Simulation summary

zinc blende Al0.83Sc0.17N with Y on 16.7% of the cation sites, stress-free, one quasi-random Al32Sc8Y8N48 cell
functional: r2SCAN+rVV10
remark: not checked against measurements
energy relative to the wurtzite-type (B4) structure: 108.7 meV per formula unit

boundary self-diffusion in fcc Al along the Σ5 (210)[001] STGB
functional: DFT (PBEsol)
remark: the same calculation in r2SCAN missed its lab check; may depend on the cell's width
activation energy difference relative to bulk diffusion, along the easiest direction: -0.88 eV

the gas-phase dissociative ionization e⁻ + HNiPr2 → NHiPr⁺ (rearranged) + iPr + 2 e⁻, parent molecule: diisopropylamine
functional: ωB97M-V//ωB97X-D3(BJ)
thermochemical threshold Eth(0 K): 8.18 eV

a-InGaZnO₄ cooled at a rate of 3 × 10¹² K/s, O atom (bonded to 1 In and 2 Ga; to 3 Ga without the defect; 3.50 Å from the defect) at an O vacancy (charge 0; the missing O was bonded to 3 Ga; nearest metals Ga at 1.7 Å, Ga at 1.9 Å, Ga at 2.4 Å, Ga at 2.8 Å and Zn at 3.3 Å)
functional: LAK on r2SCAN geometries
remark: such values missed their lab check; a learned potential made the glass
nuclear quadrupole coupling constant C_Q of ¹⁷O: 4.26 MHz

zero-bias junction of FE Hf₀.₅Zr₀.₅O₂(001) (Pca2_1) with Ti-terminated TiN(111) on both sides, 8 cation planes thick, ordered alloy, rock-salt TiN strained to fit the film, abrupt single-domain model, polarization counted from cubic fluorite, with 1/2 N added for each outermost cation at its top interface, polarized away from the top interface, at the interface that the polarization points toward
functional: r2SCAN+rVV10
remark: not checked against measurements; the film became distorted at an interface; the film reconstructed here
area-normalised count of contacts from film zirconium to electrode titanium: 13.9 per nm²
shortest Zr(film)–Ti(electrode) distance: 2.89 Å
mean contact distance between the film's zirconium and the electrode's titanium atoms: 3.37 Å

Cu₄Ge₄Lu₃ in Immm, r2SCAN-relaxed structure, a < b < c
functional: r2SCAN + Boltzmann transport with a constant mean free path
remark: not checked against measurements
orbital MR (B ⊥ I, Bλ = 100 T nm, three-axis average): 1.5 %
orbital MR (B ⊥ I, Bλ = 1000 T nm, three-axis average): 37 %
longitudinal orbital magnetoresistance Δρ/ρ at Bℓ = 100 T nm, averaged over three axes: 0.50 %
longitudinal orbital magnetoresistance Δρ/ρ at Bℓ = 1000 T nm, averaged over three axes: 8.5 %

a-SiO₂ with a surface OH coverage of 4.1 per nm², reaction [C4H10O2Si]H* + HfCp(NMe2)3 → [C4H10O2Si]Hf(C5H5)(NMe2)2* + HNMe2 (HfCp(NMe2)3 = (cyclopentadienyl)tris(dimethylamido)hafnium) at a full inhibitor layer of butyltrihydroxysilane (bound by Si(nBu)(OH)3 + H* → SiC4H11O2* + H2O; 2.8 per nm²), surface cell area 1.45 nm²
functional: rev-vdW-DF2//r2SCAN+rVV10
remark: not checked against measurements; one patch of a glass that a learned potential made; the slab has a lower form
E(adsorbed products) − E(separated reactants): -1.53 eV
reaction energy to the fully separated products, referenced to the separated reactants: -0.97 eV

diamond cubic Si in Fd3̄m, Cr at a substitutional site (CrSi), charge-neutral, N↑ − N↓ = 2
functional: PBEsol (partly with r2SCAN force constants) + T-matrix and Boltzmann transport
remark: the same calculation in r2SCAN missed its lab check; leaves out scattering by the defect's spin or reorientation; from a small supercell, whose images affect the defect strongly
lattice thermal conductivity at room temperature for a defect concentration of 1 × 10¹⁷ cm⁻³: 131 W/m-K
κL at room temperature with 1 × 10¹⁸ defects/cm³: 128 W/m-K
lattice heat conductivity for 1 × 10¹⁹ defects per cubic centimeter at room temperature: 111 W/m-K
lattice thermal conductivity at room temperature for a defect concentration of 1 × 10²⁰ cm⁻³: 69.5 W/m-K
kL (300 K, defect conc. 1e21 cm⁻³): 28.2 W/m-K

amorphous-state AlF₃, reaction Al(Me2amd)3* → Al vacancy + Al(Me2amd)3(g) (Me2amd = N,N'-dimethylacetamidinate) at a top Al atom (originally bonded to 5 F), 1.39 nm² supercell
functional: rev-vdW-DF2//r2SCAN+rVV10
remark: not checked against measurements; a state may be metastable; one site of one small amorphous model
E_des of the etch product: 3.29 eV

clean monoclinic HfO₂(001), ordered monolayer of the phosphonic acid C18H39O3P (R-PO(OH)2 → RPO3H* + H*, R = octadecyl, H* on a surface anion), coverage 2.53 molecules nm⁻², 2 per surface cell
functional: optB88-vdW on rev-vdW-DF2 geometries
remark: not checked against measurements; protons moved, so the layer isn't quite the equation's product; includes a rearrangement of the surface
SAM formation energy per molecule vs the unfunctionalized surface and gas-phase precursor (negative if exothermic): -5.76 eV

antipolar Pbca-HfO₂ with 3.12% of the host cations replaced by calcium and 1.56% of the oxygen sites left vacant to compensate, +1% biaxial strain relative to the polar phase's (001) plane, lowest-energy orientation for this phase, one Hf₃₁CaO₆₃ SQS cell
functional: DFT (PBEsol)
remark: not checked against measurements
ΔE vs. polar Pca21 film: -19.1 meV per formula unit

gas-phase dissociative ionization e⁻ + WO(NMe2)2 → W(NMe2)2 + O⁺ + 2 e⁻
functional: PBE0-D3(BJ)//ωB97X-D3(BJ)
remark: not checked against measurements; a ground state's spin is unsure
thermochemical threshold Eth(0 K): 21.65 eV

the gas-phase reaction HfF4 + NH3 → HfF3(NH2) + HF
functional: r2SCAN-D4//PBE0-D3(BJ)
remark: not checked against measurements
ΔH_rxn at 298 K: 109.4 kJ mol⁻¹

α-Al₂O₃ in R3̄c, N-vacancy pair (NO–VO), charge +2, spin 1/2, about C1 symmetry, nucleus: O with 4 Al at 1.87 to 1.96 Å, 2.57 Å from the atom with the most spin
functional: DD-PBE0 on HSE06 geometries
¹⁷O isotropic hyperfine coupling constant: -9.43 MHz
¹⁷O axial hyperfine parameter b with A∥ = a + 2b: -5.07 MHz
¹⁷O quadrupolar coupling constant CQ: 2.54 MHz
net spin within the atom's Voronoi cell: 0.026 electrons

β-Si₃N₄(0001) slab whose surface carries 6.0 F atoms and 6.0 NH species per nm², ligand transfer F* + Al(CH3)3 → CH3* + AlF(CH3)2, which hands CH3 to a top Si atom (originally bonded to 3 N and 1 F), 1.50 nm² supercell
functional: ωB97M-V//r2SCAN+rVV10 with a CCSD(T) cluster correction
remark: not checked against measurements
adsorption energy of the unreacted molecule (negative = exothermic): -0.74 eV
energy of the separated products relative to the separated reactants: -0.44 eV
reaction energy before product desorption, relative to the separated reactants: -0.96 eV
energy change on desorption of the gaseous product: 0.52 eV

amorphous In-Ga-Zn oxide (In:Ga:Zn = 10:1:1), O atom (neighbours In at 2.08 Å (which has 5 O), In at 2.17 Å (5 O), In at 2.31 Å (6 O), In at 2.42 Å (6 O); 2.47 Å from the defect) at an O vacancy (charge +2; the missing O was bonded to 4 In; nearest metals In at 2.3 Å, In at 2.4 Å, In at 2.4 Å, In at 2.8 Å and In at 3.4 Å)
functional: r2SCAN ΔSCF
remark: not checked against measurements; a learned potential made the glass; without the cell's charged background, about 0.2 eV higher per unit of positive charge
XPS chemical shift ΔEb of the O 1s level relative to its mean in the defect-free film: -0.06 eV